{"formula": "Al₃Ti", "sg": "I4/mmm", "case": "hafnium substitutional on titanium (site 1 of 2), with 25% hafnium", "xc": "r2SCAN", "DOS near EF (about ±0.4 eV) [states/eV per atom]": 0.340}
{"formula": "IrZr₃", "sg": "Pm-3n", "xc": "vdW-DF3-opt2", "DOS near EF (about ±0.4 eV) [states/eV per atom]": 1.214}